Q: What does DFT (r2SCAN) give for Hf2NbGe2 (P4/mbm, no. 127)?
A: The electronic DOS in a window of about ±0.4 eV centered on the Fermi energy is 0.442 states/eV per atom.

Q: What does DFT (PBEsol) give for a neutral zirconium vacancy in ZrVPt6 (P4/mmm, no. 123) (cell size N_atoms = 32)?
A: The electronic DOS in a window of about ±0.4 eV centered on the Fermi energy is 0.801 states/eV per atom, the DOS spin polarization near EF is 38.61 % and the max. atomic spin moment ms is 0.966 μB.

Task: estimate the DFT (r2SCAN) result for a hafnium substitutional on lanthanum (next to 4 La and 12 Pt) in La3YPt8 (Cm, no. 8) (1 in every 9 substituted).
Answer: length of lattice vector a 9.503 Å, b 5.491 Å, lattice parameter c 9.499 Å, average distance from the dopant site to its 16 nearest neighbors 3.248 Å and change in cell volume per atom -0.820 %

Q: What does DFT (PBEsol) give for a strontium substitutional on lanthanum (6-fold site) in La3NbO7 (C222_1, no. 20) (Sr doping level: 8.33%)?
A: The net spin magnetic moment per cell is 0.917 μB and the max. atomic spin moment ms is 0.111 μB.

Q: What does DFT (LDA) give for a neutral iron vacancy in Mg2Fe3P (R-3m, no. 166) (cell size N_atoms = 24) (remark: not the ground state)?
A: The electronic DOS in a window of about ±0.4 eV centered on the Fermi energy is 0.897 states/eV per atom, the DOS spin polarization near EF is -33.97 %, the net spin magnetic moment per cell is 17.16 μB and the max. atomic spin moment ms is 1.695 μB.

Task: estimate the hybrid DFT (HSE06) result for PtAu (P63/mmc) (remark: doubtful: it includes the strain energy of another functional's geometry).
Answer: E_form 0.03 eV atom⁻¹

Task: estimate the DFT (r2SCAN) result for a nickel substitutional on silicon in wadsleyite-type Zn2SiO4 (1 in every 4 substituted) (remark: doubtful).
Answer: net spin magnetic moment per cell 4 μB

Q: What does DFT (PBEsol) give for an iron substitutional on silver (3-fold site) in Ag5Pb2O6 (P-31m, no. 162) (1 in every 10 substituted)?
A: The electronic DOS in a window of about ±0.4 eV centered on the Fermi energy is 0.153 states/eV per atom, the DOS spin polarization near EF is -22.00 %, the net spin magnetic moment per cell is 4.04 μB and the max. atomic spin moment ms is 3.134 μB.

Task: estimate the hybrid DFT (HSE06) result for In2Al2BAs5 (Cm, no. 8).
Answer: E_form -0.29 eV atom⁻¹

Q: What does r²SCAN+D4 give for a neutral copper antisite on the tellurium site in Rb2Cu2STe (Amm2, no. 38) (36-atom supercell, referenced to the pure elements) (remark: doubtful: it includes the strain energy of another functional's geometry)?
A: The E_f is 4.37 eV.

Task: estimate the OFR2 result for the (11-20) Ti2Co2NiSi4 surface (P-3m1, no. 164) (slab thickness = 7.6 Å).
Answer: electronic DOS in a window of about ±0.2 eV centered on the Fermi energy 0.641 states/eV per atom

Task: estimate the DFT (LDA) result for CsCrP2S7 (C2, no. 5).
Answer: max. atomic spin moment ms 3.124 μB

Task: estimate the DFT (r2SCAN) result for a neutral helium interstitial defect in La14AlSn (P4/mmm, no. 123) (32-atom supercell, referenced to the pure elements).
Answer: E_f 1.23 eV

Task: estimate the DFT (r2SCAN) result for a bromine substitutional on sulfur in Ba4SSe3 (Pmmm, no. 47) (1 in every 4 substituted) (remark: doubtful).
Answer: net spin magnetic moment per cell 0.000 μB and max. atomic spin moment ms 0.000 μB

Q: What does MACE-MPA-0 (machine-learned potential) give for Ti3CoZn2 (P4/mmm)?
A: The frequency of the lowest Γ-point optical mode (negative values denote imaginary frequencies) is 85.62 cm^-1.

Task: estimate the DFT (r2SCAN) result for a selenium substitutional on tellurium in USbTe (P4/nmm, no. 129) (1 in every 8 substituted) (remark: doubtful: it includes the strain energy of another functional's geometry).
Answer: substitutional energy -0.55 eV